DFT results

* orthorhombic NbV5W6 (Immm): r2SCAN meta-GGA mean Bader basin volume (Nb) 13.7 Å³, mean Bader basin volume (V) 10.3 Å³, mean Bader basin volume (W) 18.8 Å³
* cubic F2Hg (Fm-3m): r2SCAN meta-GGA mean Bader basin volume (Hg) 17.2 Å³, mean Bader basin volume (F) 12.7 Å³
* monoclinic B2Ba2ClO6Yb (P2_1/m): r2SCAN meta-GGA mean Bader basin volume (Ba) 24.7 Å³, mean Bader basin volume (Yb) 12.0 Å³, mean Bader basin volume (B) 1.7 Å³, mean Bader basin volume (O) 15.3 Å³, mean Bader basin volume (Cl) 32.4 Å³
* monoclinic CNa2O7PSc (P2_1/m): r2SCAN meta-GGA mean Bader basin volume (Na) 8.8 Å³, mean Bader basin volume (Sc) 8.6 Å³, mean Bader basin volume (C) 3.4 Å³, mean Bader basin volume (P) 2.8 Å³, mean Bader basin volume (O) 17.0 Å³
* TbNi2P2 (I4/mmm): r2SCAN meta-GGA mean Bader basin volume (Tb) 15.1 Å³, mean Bader basin volume (Ni) 11.3 Å³, mean Bader basin volume (P) 16.0 Å³
* monoclinic Au3Pd2Pt2 (C2/m): r2SCAN meta-GGA mean Bader basin volume (Pd) 14.7 Å³, mean Bader basin volume (Pt) 16.7 Å³, mean Bader basin volume (Au) 16.6 Å³
* orthorhombic Ge3In8Sr3 (Immm): r2SCAN meta-GGA mean Bader basin volume (Sr) 20.9 Å³, mean Bader basin volume (In) 29.2 Å³, mean Bader basin volume (Ge) 26.6 Å³
* Y6Mg23Te (Fm-3m): r2SCAN meta-GGA mean Bader basin volume (Y) 22.0 Å³, mean Bader basin volume (Mg) 24.5 Å³, mean Bader basin volume (Te) 41.0 Å³
* BaYbCo4O7 (Pna21): r2SCAN+U mean Bader basin volume (Ba) 24.2 Å³, mean Bader basin volume (Yb) 12.4 Å³, mean Bader basin volume (Co) 10.5 Å³, mean Bader basin volume (O) 13.7 Å³
* orthorhombic Au6CuPd5 (Immm): r2SCAN meta-GGA mean Bader basin volume (Pd) 15.1 Å³, mean Bader basin volume (Cu) 11.3 Å³, mean Bader basin volume (Au) 17.4 Å³
* tetragonal Ir2Si2Sr (P4/nmm): r2SCAN meta-GGA mean Bader basin volume (Sr) 16.1 Å³, mean Bader basin volume (Ir) 24.1 Å³, mean Bader basin volume (Si) 11.9 Å³
* monoclinic Fe3Mn13O32 (C2/m): r2SCAN+U mean Bader basin volume (Mn) 6.8 Å³, mean Bader basin volume (Fe) 6.8 Å³, mean Bader basin volume (O) 12.9 Å³
* (H3O)2SiF6·2H2O (P21/c): r2SCAN+rVV10 mean Bader basin volume (H) 1.5 Å³, mean Bader basin volume (Si) 2.3 Å³, mean Bader basin volume (O) 18.5 Å³, mean Bader basin volume (F) 14.0 Å³
* hexagonal N7RaSi4Yb (P6_3mc): r2SCAN meta-GGA mean Bader basin volume (Ra) 23.6 Å³, mean Bader basin volume (Yb) 12.2 Å³, mean Bader basin volume (Si) 3.5 Å³, mean Bader basin volume (N) 15.3 Å³
* SrFe2Sn2 (Pmmn): r2SCAN meta-GGA mean Bader basin volume (Sr) 19.7 Å³, mean Bader basin volume (Fe) 17.1 Å³, mean Bader basin volume (Sn) 30.7 Å³
* rhombohedral CuS2Ti (R3m): r2SCAN meta-GGA mean Bader basin volume (Cu) 13.0 Å³, mean Bader basin volume (Ti) 10.0 Å³, mean Bader basin volume (S) 21.1 Å³
* tetragonal GaPtZn (P4_2/mmc): r2SCAN meta-GGA mean Bader basin volume (Pt) 23.9 Å³, mean Bader basin volume (Zn) 13.4 Å³, mean Bader basin volume (Ga) 14.5 Å³
* C8H2O4Br4 (C2/m): r2SCAN+rVV10 mean Bader basin volume (C) 8.6 Å³, mean Bader basin volume (H) 1.4 Å³, mean Bader basin volume (O) 17.6 Å³, mean Bader basin volume (Br) 34.0 Å³
* hexagonal BrCsO6Sb4 (P6/mmm): r2SCAN+rVV10 mean Bader basin volume (Cs) 36.7 Å³, mean Bader basin volume (Sb) 22.2 Å³, mean Bader basin volume (O) 17.5 Å³, mean Bader basin volume (Br) 41.7 Å³
* Y8BTe4S3 (R-3m): r2SCAN+rVV10 mean Bader basin volume (Y) 16.2 Å³, mean Bader basin volume (B) 26.4 Å³, mean Bader basin volume (Te) 38.6 Å³, mean Bader basin volume (S) 28.1 Å³
* orthorhombic Cu2O3 (Fdd2): r2SCAN meta-GGA mean Bader basin volume (Cu) 8.6 Å³, mean Bader basin volume (O) 10.6 Å³
* orthorhombic Ca2LaPt3 (Cmmm): r2SCAN meta-GGA mean Bader basin volume (Ca) 12.9 Å³, mean Bader basin volume (La) 19.8 Å³, mean Bader basin volume (Pt) 29.0 Å³
* cubic La2O3 (Ia-3): r2SCAN meta-GGA mean Bader basin volume (La) 20.2 Å³, mean Bader basin volume (O) 17.2 Å³
* K2HI (Pnma): r2SCAN+rVV10 mean Bader basin volume (K) 23.3 Å³, mean Bader basin volume (H) 21.6 Å³, mean Bader basin volume (I) 60.2 Å³
* NbGe (P212121): r2SCAN meta-GGA mean Bader basin volume (Nb) 15.6 Å³, mean Bader basin volume (Ge) 18.2 Å³
* Mn3TiP6Te2O24 (R3): r2SCAN+U mean Bader basin volume (Mn) 10.7 Å³, mean Bader basin volume (Ti) 6.8 Å³, mean Bader basin volume (P) 2.9 Å³, mean Bader basin volume (Te) 18.4 Å³, mean Bader basin volume (O) 16.0 Å³
* monoclinic MnV10 (C2/m): r2SCAN meta-GGA mean Bader basin volume (V) 12.9 Å³, mean Bader basin volume (Mn) 15.7 Å³
* tetragonal Hf4In3Mo (P4/mmm): r2SCAN meta-GGA mean Bader basin volume (Hf) 17.6 Å³, mean Bader basin volume (Mo) 21.3 Å³, mean Bader basin volume (In) 25.2 Å³
* orthorhombic As2LaRh5 (Immm): r2SCAN meta-GGA mean Bader basin volume (La) 20.2 Å³, mean Bader basin volume (Rh) 16.8 Å³, mean Bader basin volume (As) 14.7 Å³
* rhombohedral Ca3I8Tl (R-3m): r2SCAN+rVV10 mean Bader basin volume (Tl) 26.5 Å³, mean Bader basin volume (Ca) 14.5 Å³, mean Bader basin volume (I) 51.2 Å³
* tetragonal AuBrORb4 (I4mm): r2SCAN+rVV10 mean Bader basin volume (Rb) 29.2 Å³, mean Bader basin volume (Au) 54.0 Å³, mean Bader basin volume (O) 19.3 Å³, mean Bader basin volume (Br) 49.7 Å³
* hexagonal Co6MoNb (P-6m2): r2SCAN meta-GGA mean Bader basin volume (Nb) 11.9 Å³, mean Bader basin volume (Mo) 12.9 Å³, mean Bader basin volume (Co) 11.2 Å³